DFT results

formula & system & method & remark & reverse activation barrier from the separately adsorbed products [eV] \\
\hline
reaction Si2H6* + Cl* → SiH3SiH2* + HCl* on Ru/Si-terminated CsCl-type RuSi(110) precovered with 7.2 Cl per nm² & 0.97 nm² cell & RPBE//rev-vdW-DF2 & an adsorbed state may be short-lived; the surface itself rearranges; an adsorbate has partly split; the barrier may be far too high, as the path may not begin at the reactant's lowest pose; the layer rearranges into a higher form than its reference, and a lower one may exist & 0.91 \\
conversion of adsorbed HCOOH to adsorbed CHOH plus adsorbed oxygen on Ru(0001) covered beforehand by 1.3 DMBD per nm² & 1.59 nm² cell, dmbd: 2,3-dimethylbutadiene & rev-vdW-DF2 & this method missed its lab check on clean surfaces' barriers; an adsorbed state may be short-lived & 1.28 \\